Computed values

According to r²SCAN, La2 Sc1 Sn1 in P4/mmm has a N(EF) including spin-orbit coupling of 1.21 per eV per atom.
At the r²SCAN level, Ir2 Mg8 Pt1 in Immm shows a N(EF) including spin-orbit coupling of 0.36 per eV per atom and a spin-orbit-corrected cohesive energy E_coh of 3.28 eV atom⁻¹.
According to r²SCAN, Ba3InTe2O9 in P-3m1 has a N(EF) including spin-orbit coupling of 0.19 per eV per atom.
According to r²SCAN+rVV10, Au2 Br1 I6 in P-1 has a N(EF) including spin-orbit coupling of 0.44 per eV per atom.
At the r²SCAN level, Zr2IrAl3 in R-3m shows a N(EF) including spin-orbit coupling of 0.50 per eV per atom and a spin-orbit-corrected cohesive energy E_coh of 5.55 eV atom⁻¹.
At the r²SCAN level, CaAu2Ge in Pnma shows a N(EF) including spin-orbit coupling of 0.44 per eV per atom.
According to r²SCAN, Al2 Fe1 Hf3 Zr3 in P-62m has a N(EF) including spin-orbit coupling of 0.95 per eV per atom and a spin-orbit-corrected cohesive energy E_coh of 5.46 eV atom⁻¹.
At the r²SCAN level, Hf2ZnIn in I4/mmm shows a N(EF) including spin-orbit coupling of 0.68 per eV per atom.
According to r²SCAN, Au1 Li2 O2 V1 in P-3m1 has a N(EF) including spin-orbit coupling of 0.33 per eV per atom.
According to r²SCAN, Y2CuSn in Amm2 has a N(EF) including spin-orbit coupling of 0.51 per eV per atom.
At the r²SCAN level, Ir3 Ni1 in Imm2 shows a N(EF) including spin-orbit coupling of 0.91 per eV per atom and a spin-orbit-corrected cohesive energy E_coh of 5.90 eV atom⁻¹.
According to r²SCAN, W3CrB4 in Imm2 has a N(EF) including spin-orbit coupling of 0.27 per eV per atom and a spin-orbit-corrected cohesive energy E_coh of 6.76 eV atom⁻¹.